ScSb3S6 (space group P2_1/m) by HSE06 with spin–orbit coupling => intrinsic S at 600 K -294 uV/K
Ba2GeAs2 (space group P2_1/c) by r2SCAN with spin–orbit coupling (remark: The undoped crystal's own electrons and holes change the coefficient by 10 μV/K or more up to 10¹⁸ per cm³ at 600 K and up to 10¹⁹ at 900 K, and the second set's often at heavier doping and lower temperature too. Those values, of which some even have their sign reversed, hang on the gap, and on giving electrons and holes the same relaxation time. r2SCAN usually makes a gap too narrow. HSE06 gives these bands a gap of 0.91 eV) => ni at 300 K 7.5e+13 per cm³
La4IrTe3 (space group Cmmm), 193Ir Mössbauer effect by r2SCAN+rVV10 => ΔEQ(Ir) -6.33 mm/s, EFG tensor eigenvalue Vzz for Ir -40.7 ×10²¹ V/m², iridium electric field gradient (EFG) asymmetry parameter 0.22
quadruple perovskite LaMn3Cr4O12, for T = 600 K by r2SCAN+U => force from third-order IFCs as % of that from second-order IFCs at classical thermal displacements 18, four-phonon share of heat-carrying phonon scattering in per cent 7, percentage of κ_lat carried by phonon coherences 8